Simulation summary

| crystal | symmetry | system | functional | remark | result |
|---|---|---|---|---|---|
| AuPd2AgSn2 | P3m1 | - | PET-OMat-S (machine-learned potential) | without LO-TO splitting | highest zone-center phonon 141 cm⁻¹ |
| La₂Y₃ScS₉ | P3m1 | - | PBEsol | - | volume 23.0 Å³ per atom |
| Y₃NbO₇ | Pnma | - | PBEsol | - | lowest optical phonon at the zone centre (negative if imaginary) 37.86 cm⁻¹; mean electronic relative permittivity 4.830; long-wavelength refractive index (mean over directions) 2.198 |
| BeCdPb₂As₄ | I-4 | uniaxial strain ∥ [110]: -1.2% | r2SCAN | - | density of states within about 0.2 eV of the Fermi level 0.057 states/eV per atom; energy relative to the unstrained cell 0.939 meV/atom; uniaxial stress, positive in tension -0.914 GPa |